N<sub>B</sub> in boron nitride (BN) in F-43m (charge +1, spin 1/2, about C3v symmetry, nucleus: B with 4 N at 1.54 to 1.63 Å, 3.12 Å from the atom with the most spin, mean of 6 alike) was studied in DD-PBE0 on HSE06 geometries, where its ¹¹B Fermi contact term A<sub>iso</sub> equals 0.73 MHz, its axial part b of the boron-11 hyperfine tensor (where A∥ = a + 2b) equals 0.84 MHz, its boron-11 quadrupole coupling constant (QCC) equals 0.98 MHz and its ∫(ρ↑ − ρ↓) dV over the atom's Voronoi cell equals 0.002 electrons.